Calculated properties

amorphous InGaZnO4 (cooled at 3 K/ps), O atom (bonded to 1 In, 1 Ga and 2 Zn at 1.84 to 2.24 Å), defect-free, quenched sample 3; LAK on r²SCAN geometries (remark: such values missed their lab check; a learned potential made the glass); ¹⁷O NMR quadrupolar coupling parameter C_Q -2.66 MHz